Calculated properties

| crystal | system | theory | average DOS within approximately ±0.2 eV of the Fermi level [states/eV per atom] |
|---|---|---|---|
| D1a WNi₄ | +3% biaxial strain in the (110) plane, other dimensions held | AM05 | 1.032 |